Calculated properties

According to PBE+U, Mg3FeCr8O16 (Cm) has a formation energy from the elements of -2.5 eV per atom.
According to DFT-PBEsol, ZrV2N3 (P-3m1) has a formation energy from the elements of -1.4 eV per atom.
At the DFT-PBE level, NdCoB2 (Pmn2_1) shows a formation energy from the elements of -0.3 eV per atom.
According to DFT (r2SCAN), Eu3In2O5F2 (I4/mmm) has a formation energy from the elements of -2.7 eV per atom.
According to RPBE+D3, InGaSeTe (R3m) has a formation energy from the elements of -0.5 eV per atom.
According to r2SCAN+rVV10, MgZn2O3 (Cm) (remark: doubtful: it includes the strain energy of another functional's geometry) has a formation energy from the elements of -2.1 eV per atom.
According to r2SCAN+D4, rock salt lutetium monoselenide (Fm-3m) has a formation energy from the elements of -1.8 eV per atom.
According to DFT-PBEsol, In2AlP3 (P3m1) has a formation energy from the elements of -0.3 eV per atom.